LAK on r2SCAN geometries predicts that an H atom (neighbours Ga at 1.67 Å (which has 3 O), In at 1.99 Å (4 O); nearest O at 2.66 and 2.67 Å) at an O vacancy holding one H (charge +1; as H on metal; the missing O was bonded to 2 In and 1 Ga; nearest metals Ga at 1.9 Å, In at 2.1 Å, In at 2.5 Å, Ga at 3.3 Å and In at 3.7 Å) in a-InGaZnO₄ at a low density of 4.75 g/cm³ (remark: such values missed their lab check, which had only other elements; a learned potential made the glass) has a ²H quadrupole coupling constant C_Q of 0.064 MHz and a quadrupole asymmetry parameter η of 0.37.